{"formula": "amorphous Ge33Se51Te16", "xc": "r2SCAN+rVV10", "remark": "a learned potential made the glass", "mass density (ρ) [g/cc]": 4.532, "Young modulus [GPa]": 18.2, "average number of nearest neighbors per atom": 2.66, "average bond distance [Å]": 2.444, "formation energy per atom [eV atom⁻¹]": -0.143}
{"formula": "amorphous Co82B13Fe5 alloy", "xc": "r2SCAN", "remark": "a learned potential made the glass", "mass density (ρ) [g/cc]": 8.511, "average number of nearest neighbors per atom": 12.4, "average bond distance [Å]": 2.443, "formation energy per atom [eV atom⁻¹]": 0.0633}
{"formula": "amorphous 65.2HfO2-24.3SiO2-7.2Ta2O5-3.3La2O3 (mol%)", "xc": "r2SCAN+rVV10", "remark": "a learned potential made the glass", "mass density (ρ) [g/cc]": 7.511, "Young modulus [GPa]": 114, "average cation coordination": 5.77, "average bond distance [Å]": 2.047, "formation energy per atom [eV atom⁻¹]": -3.46}
{"formula": "a-Si0.53Y0.34Ca0.07Sr0.06O1.3N0.266", "xc": "r2SCAN+rVV10", "remark": "a learned potential made the glass", "mass density (ρ) [g/cc]": 3.761, "Young modulus [GPa]": 98.9, "average cation coordination": 5.16, "average bond distance [Å]": 2.087, "formation energy per atom [eV atom⁻¹]": -3.02}
{"formula": "amorphous Co65B24Nb6Al5 alloy", "xc": "r2SCAN", "remark": "a learned potential made the glass", "mass density (ρ) [g/cc]": 7.913, "average number of nearest neighbors per atom": 12.1, "average bond distance [Å]": 2.422, "formation energy per atom [eV atom⁻¹]": -0.0542}
{"formula": "a-As30Ge18Si10Te34.4Se7.6", "xc": "a learned potential", "mass density (ρ) [g/cc]": 4.765, "number of atoms per unit volume [atoms/nm³]": 32.50, "average number of nearest neighbors per atom": 2.899}
{"formula": "a-Si0.51Al0.49O1.602N0.102", "xc": "r2SCAN+rVV10", "remark": "a learned potential made the glass", "mass density (ρ) [g/cc]": 2.648, "Young modulus [GPa]": 104, "average cation coordination": 4.14, "average bond distance [Å]": 1.718, "formation energy per atom [eV atom⁻¹]": -2.90}
{"formula": "a-Al0.63Zr0.37O0.825N0.573", "xc": "r2SCAN+rVV10", "remark": "a learned potential made the glass", "mass density (ρ) [g/cc]": 4.176, "Young modulus [GPa]": 160, "average cation coordination": 4.86, "average bond distance [Å]": 1.985, "formation energy per atom [eV atom⁻¹]": -2.53}
{"formula": "amorphous 67.4SiO2-29MgO-3.6La2O3 (mol%)", "xc": "r2SCAN+rVV10", "remark": "a learned potential made the glass", "mass density (ρ) [g/cc]": 2.847, "Young modulus [GPa]": 75.2, "average cation coordination": 4.39, "average bond distance [Å]": 1.835, "formation energy per atom [eV atom⁻¹]": -3.03}
{"formula": "a-Hf0.57Al0.26Ba0.17O1.48N0.146", "xc": "r2SCAN+rVV10", "remark": "a learned potential made the glass", "mass density (ρ) [g/cc]": 7.066, "Young modulus [GPa]": 101, "average cation coordination": 5.77, "average bond distance [Å]": 2.202, "formation energy per atom [eV atom⁻¹]": -3.33}
{"formula": "a-Si0.65La0.35O0.644N0.787", "xc": "r2SCAN+rVV10", "remark": "a learned potential made the glass", "mass density (ρ) [g/cc]": 4.399, "Young modulus [GPa]": 113, "average cation coordination": 4.99, "average bond distance [Å]": 2.120, "formation energy per atom [eV atom⁻¹]": -2.20}
{"formula": "amorphous Zn52In28Mg20 oxide", "xc": "r2SCAN+rVV10", "remark": "a learned potential made the glass", "mass density (ρ) [g/cc]": 5.581, "Young modulus [GPa]": 103, "average cation coordination": 4.57, "average bond distance [Å]": 2.044, "formation energy per atom [eV atom⁻¹]": -1.85}
{"formula": "amorphous 53.8Ga2O3-46.2SnO2 (mol%)", "xc": "r2SCAN+rVV10", "remark": "a learned potential made the glass", "mass density (ρ) [g/cc]": 5.764, "Young modulus [GPa]": 131, "average cation coordination": 5.04, "average bond distance [Å]": 1.958, "formation energy per atom [eV atom⁻¹]": -1.92}
{"formula": "amorphous Ga30Ge14Te56", "xc": "r2SCAN+rVV10", "remark": "a learned potential made the glass", "mass density (ρ) [g/cc]": 5.394, "Young modulus [GPa]": 30.2, "average number of nearest neighbors per atom": 3.16, "average bond distance [Å]": 2.676, "formation energy per atom [eV atom⁻¹]": -0.191}
{"formula": "amorphous Ti87Ta8Ge5 oxide", "xc": "r2SCAN+rVV10", "remark": "a learned potential made the glass", "mass density (ρ) [g/cc]": 4.419, "Young modulus [GPa]": 119, "average cation coordination": 5.69, "average bond distance [Å]": 1.941, "formation energy per atom [eV atom⁻¹]": -3.19}
{"formula": "amorphous Fe68B26Ta6 alloy", "xc": "r2SCAN", "remark": "a learned potential made the glass", "mass density (ρ) [g/cc]": 8.182, "average number of nearest neighbors per atom": 11.9, "average bond distance [Å]": 2.463, "formation energy per atom [eV atom⁻¹]": -0.0160}